According to r2SCAN+rVV10//PBE0-D3(BJ), the gas-phase reaction HCOOH → COOH + H (remark: not checked against measurements) has a molar enthalpy of reaction at 298 K of 393.5 kJ mol⁻¹.
At the r2SCAN + Boltzmann transport with electron-phonon scattering level, SrCu2Ga in R-3m (remark: this method missed its lab check on Hall coefficients for a constant mean free path; so anisotropic that a polycrystal's value can lie far from the mean; may not be converged; the functionals disagree on the Hall coefficient's sign) shows an ordinary RH (B ∥ a, B → 0, 295 K) of 0.201 ×10⁻¹⁰ m³/C, a low-field ordinary Hall coefficient RH at 295 K for B ∥ c of 0.204 ×10⁻¹⁰ m³/C, an orientationally averaged weak-field ordinary Hall coefficient at 295 K of 0.202 ×10⁻¹⁰ m³/C and a Hall mobility μH limited by electron-phonon scattering (T = 295 K, from orientationally averaged quantities) of 1.4 cm²/Vs.